Computed values

compound & symmetry & case & functional & remark & surface energy [J/m²] \\
\hline
LaMo6Se4S4 & P1 & (011) surface & r²SCAN & - & 0.59 \\
Hf2SiPTe2 & P-4m2 & (001) surface & r²SCAN+rVV10 & - & 0.21 \\
LiGdZn$_{2}$Ge$_{2}$(01$\bar{1}$2) & P$\bar{3}$m1, #164 & - & r²SCAN & - & 0.85 \\
Cu$_{4}$Zr$_{3}$Si$_{4}$ & #71 & (001)-oriented surface & r²SCAN & - & 1.88 \\
PbSnSe2 & R-3m & (0001) surface & RPBE & - & 0.08 \\
BiDyBa$_{2}$O$_{6}$ & #225 & (110)-oriented surface & r²SCAN & - & 1.20 \\
Rh$_{3}$Dy$_{2}$Si$_{5}$ & #15 & (010)-oriented surface & r²SCAN & - & 1.62 \\
GaY$_{6}$Se$_{2}$S$_{3}$ & #12 & (10-1)-oriented surface & r²SCAN+rVV10 & - & 0.86 \\
NiGa$_{3}$N$_{20}$O$_{56}$ & #1 & (010)-oriented surface & r²SCAN+rVV10 & perhaps lowered by a distortion & 0.24 \\
Nb$_{8}$Ti$_{4}$Zn$_{3}$MgPb$_{16}$O$_{48}$ & #8 & (001)-oriented surface & r²SCAN & - & 0.80 \\
As5Se8 & F-43m & (111) surface & r²SCAN+rVV10 & - & 0.27 \\
PdRuZr$_{4}$ & #123 & (110)-oriented surface & r²SCAN & - & 1.80 \\
NiNbAs & #62 & (112)-oriented surface, non-spin-polarized & r²SCAN+rVV10 & - & 1.75 \\
Ir$_{3}$TaTi$_{4}$ & #229 & (110)-oriented surface & r²SCAN & - & 2.31 \\
ScGe$_{2}$ & #63 & (111)-oriented surface & r²SCAN+rVV10 & - & 1.16 \\
Hf$_{4}$ON & #10 & (101)-oriented surface & r²SCAN+rVV10 & - & 2.43 \\
Bi$_{2}$Pd$_{2}$Ba & #11 & (010)-oriented surface & r²SCAN & - & 0.65 \\
SnHf$_{3}$O$_{8}$ & #2 & (112)-oriented surface & r²SCAN & - & 1.32 \\
Os$_{2}$YSiC & #63 & (001)-oriented surface & r²SCAN+rVV10 & - & 2.46 \\
TaGe & #198 & (221)-oriented surface & r²SCAN & - & 2.09 \\
LiAg15Ga16Se24S8 & P1 & (1-10) surface & r²SCAN & - & 0.43 \\
YCa$_{7}$F$_{16}$ & #225 & (211)-oriented surface & r²SCAN & may be polar & 0.59 \\
WGeAs & #12 & (10-1)-oriented surface & LDA & - & 1.63 \\
In$_{3}$Ir$_{2}$Ti$_{3}$ & #189 & (11-21)-oriented surface & r²SCAN & - & 1.58 \\